Computed values

We ran GGA-PBEsol on MoRe3 in Pmm2 and found that its B0 is 362 GPa.

When cubic B1 V1 in Fm-3m is calculated with GGA-PBEsol, the B0 is 248 GPa.

We ran GGA-PBE on fcc Ru and found that its B0 is 304 GPa. Experiment gives Ru (hexagonal, P63/mmc) a bulk modulus of 321 GPa.

When B2 ScAg in Pm-3m is calculated with GGA-PBEsol, the B0 is 92 GPa.